Simulation summary

r2SCAN+U shifted to the HSE06 gap predicts that Cs3K2VF9 in C2/m has a photon energy at which the direct absorption coefficient reaches 1 μm⁻¹ of 4.24 eV, a calculated absorption edge offset above E_g of 0.84 eV, a photon energy at which the direct absorption coefficient reaches 10 μm⁻¹ of 6.59 eV, an optical absorption coefficient for vertical transitions at a wavelength of 589 nm of 0.00 per μm and a η_max of an ideal 0.5 μm thick solar cell (direct transitions only) of 0.1 %.